Formula & Symmetry & System & Functional & Remark & Result \\
\hline
Y3ONS2 & C2/m & Y vacancy, site 4i at 0.2 0 0.67 & HSE & - & (-2/-3) level relative to the valence band maximum 1.86 eV; (-2/-3) level's depth below the conduction band minimum 1.37 eV \\
low-temperature Ru2Ge3 & - & B_{Ge} defect, site 8d at 0.17 0.07 0.59 & r2SCAN with HSE06 band edges & - & (0/-1) level relative to the valence band maximum 0.00 eV; (0/-1) level's depth below the conduction band minimum 0.87 eV \\
SnCu3 (1 1 2) surface & I4/mmm, no. 139 & SnCu3 termination above SnCu3 & r²SCAN & - & specific surface energy 0.81 J/m² \\
YAG (Y3Al5O12) & Ia-3d & interstitial Al & DD-RSH-CAM & further charges may be stable & emission FWHM at 300 K for hole capture in charge state +2 0.97 eV \\
ordered ZnTe0.5Se0.5 & P-4m2, no. 115 & F_{Te} defect & r2SCAN+rVV10 with HSE06 band edges & - & (+1/-1) level relative to the valence band maximum 1.22 eV; (+1/-1) level's depth below the conduction band minimum 0.77 eV \\
α-quartz GeO2 & P3121 & neutral O vacancy, O-rich & r²SCAN & - & formation energy before relaxation 4.31 eV; net magnetic moment change Δμ 0.0 μB \\
A15 V3Au & Pm-3n & (110) surface, ending in V over V and V & r²SCAN & - & vacuum work function 3.79 eV \\
monoclinic ScBiO3 & - & V_{O}[0] defect, site 8f at 0.15 0.03 0.83, O-rich & r²SCAN & - & defect formation enthalpy ΔH_f 4.60 eV \\
Ba2MgBiSb & Cmc21 & O on Bi's site & r2SCAN+rVV10 with HSE06 band edges & - & zero-phonon line (ZPL) for hole capture at q = 0 0.89 eV; relaxation energy E_rel (hole capture, initial charge 0) 0.33 eV; mean phonon energy of the q → q + 1 hole-capture transition with q = 0 26 meV; HR factor S, lower limit (h⁺ capture, charge state 0) 13.0; crossing-point barrier for nonradiative multiphonon hole capture by the center in charge state 0 0.23 eV; PL band maximum ħω_max for radiative capture of a VBM hole in charge state 0 0.55 eV \\
ordered Cd0.5Zn0.5Se0.5S0.5 (10-10) surface & P3m1, no. 156 & CdSe termination above ZnS and, on the other side, ZnS termination above CdSe & r²SCAN & - & surface energy averaged over both terminations 0.39 J/m²; tensile surface stress averaged over both faces and all in-plane directions 0.2 N/m \\
SnAl4Se7 & Pc, no. 7 & Se_{i} defect, in the growth that favours it most & r2SCAN+rVV10 with HSE06 band edges & - & formation energy (E_F = E_g/2) 1.48 eV \\
CaIn2O4 & Fd-3m & Li on Ca's site & r2SCAN with HSE06 band edges & further charges may be stable & (0/-1) level relative to the valence band maximum 1.14 eV; (0/-1) level's depth below the conduction band minimum 2.43 eV \\